First-principles data

* perovskite LuGaO3 in Pnma: PBE ΔE_f -2.64 eV/atom
* Tl2MnCrCl6 in #14: r2SCAN+U theoretical density 4.77 g cm⁻³, formation energy with respect to competing phases 18 meV per atom
* Hf3InN in Pm-3m: PBE ΔE_f -0.69 eV/atom
* K2NaAlF6 in #225: r2SCAN ΔE_f -3.47 eV/atom
* vulcanite CuTe in Pmmn: HSE06 net magnetic moment μ 0.00 Bohr magnetons per atom
* NaLiSb2O4 in #2: r2SCAN theoretical density 4.22 g cm⁻³, atomisation energy per atom 4.04 eV/atom
* La6Pd7Bi6 in #21: r2SCAN V/N 26.6 Å3/atom
* FrCsSe2 in #119: HSE06 computed lowest direct bandgap 2.00 eV
* BeGaAsTe in #156: HSE06 computed lowest direct bandgap 1.54 eV
* CoAlO3 in #148: r2SCAN computed lowest direct bandgap 2.15 eV
* MnNi4Ga in #12: the learned potential PET-OMATPES, at its own relaxed structure and not DFT's equilibrium volume predicted by a machine-learned interatomic potential 11.35 Å3/atom, MLIP formation energy (MLIP-relaxed structures) -0.228 eV/atom, machine-learned force field energy above the hull of competing phases at MLFF-optimised geometries 81 meV per atom
* CaZr3Co2Si4 in #8: r2SCAN ΔE_f -0.72 eV/atom
* Na3Tl2Pb2F9 in #12: r2SCAN ΔE_f -2.47 eV/atom
* RhSbO4 in #109: r2SCANh computed E_gap 1.81 eV
* SnNbS2 in #194: PBE modulus of elasticity in shear 30 GPa, E-modulus 80 GPa
* Fe2O2(CO3) in #35: PBE largest site-resolved magnetic moment 3.12 μB, magnetic polarization J 0.00 T, ferromagnetic stabilization energy relative to the lowest competing magnetic order -666 meV per magnetic atom